TaN (tantalum mononitride) [P-62m], Pt in solid solution, rich limits set by the pure elements or spontaneous vacancies, ignoring other compounds / RPBE on r2SCAN geometries (remark: the same calculation in r2SCAN missed its lab check; may not be converged with the cell's size; this route is in doubt) / Ta-rich equilibrium activation enthalpy of diffusion via V_Ta, with its most stable site as the zero of energy: 5.53 eV / N-rich equilibrium activation enthalpy of diffusion via V_Ta, with its most stable site as the zero of energy: 3.56 eV
bilayer of GaSe-type GaInS2 (S-In-Ga-S from the bottom) on ZrS2 sliding from AbC AbbA to AbC BccB stacking, sites lettered from the bottom, anions in capitals, strained to a common lattice / DFT (LDA) (remark: not checked against measurements) / peak interlayer shear stress (out of AbC AbbA stacking): 434 MPa
diffusion of P along the (11-22)[1-100] symmetric tilt GB in hcp Ru / DFT (PBEsol) (remark: the same calculation in r2SCAN missed its lab check) / segregation energy from the Ru lattice interior, most stable bulk site as reference (negative = stable segregation): -0.63 eV
theta-aluminium oxide, magnesium–gallium complex (MgAl–GaAl), charge 0, spin 1/2, on the Al site with 4 O at a mean 1.77 Å and the Al site with 6 O at a mean 1.93 Å, about C1 symmetry, nucleus: Al with 6 O at 1.87 to 1.97 Å, 1.97 Å from the atom with the most spin / r2SCAN on HSE06 geometries (remark: HSE06, which gave the structure, may spread the hole too far) / ²⁷Al quadrupolar coupling constant: 4.02 MHz / local spin population from Voronoi analysis: -0.006 electrons
(0001) GaN capped with Al<sub>2</sub>O<sub>3</sub>, Ga atom (bonded to 4 N at 1.91 to 2.05 Å; 3.2 Å from the defect's centre; 4.3 Å into the GaN from the interface at the N face (000-1) of GaN) at a Ga vacancy (charge +3; 4.2 Å into the GaN from the interface at the N face (000-1) of GaN) in a stack / r2SCAN ΔSCF on HSE06 geometries (remark: atoms' shifts narrowly missed their lab check; one small model of the interface; the glass has partly ordered; atoms move off their sites; not converged with the cell's size) / Ga 2p BE shift (reference: mean line position inside defect-free GaN): 0.83 eV
ZnTe (zinc telluride) [F-43m], tin at the tellurium position (SnTe), charge -2, no free-carrier scattering, 1e20 defects/cm³ / PBEsol (partly with r2SCAN force constants) + T-matrix and Boltzmann transport (remark: the same calculation in r2SCAN missed its lab check on dopants that give free carriers; the change in the bonds probably reaches beyond the atoms calculated) / lattice thermal conductivity κ<sub>L</sub> at 300 K in the mass-only approximation for defect scattering: 21.6 W m-1 K-1
O vacancy near the interface of HfO<sub>2</sub>/SiO<sub>2</sub> on the Si(110) substrate, 4.8 Å into the amorphous HfO2 from interface 2, the first interface of SiO2 with HfO2, total charge +1, reaction: H in the O vacancy → the vacancy + H on a nearby anion / HSE06 + transition-state theory with a kT/h prefactor (remark: one path at one site in one model; the products have a lower arrangement; not checked against measurements) / zero-point-corrected log10 of the reverse reaction rate in s⁻¹ at 125 °C: 11.0 / zero-point-corrected log10 of the reverse reaction rate in s⁻¹ at 400 °C: 12.0
gas-phase ligand exchange between WH(O)F<sub>3</sub> and AlH<sub>3</sub> to form WH<sub>2</sub>(O)F<sub>2</sub> and AlH<sub>2</sub>F / ωB97X-D3(BJ) / reaction entropy change ΔS at 298 K and a pressure of 1 bar: 17.8 J/(mol K) / ΔZPVE from reactants to products: 5.7 kJ/mol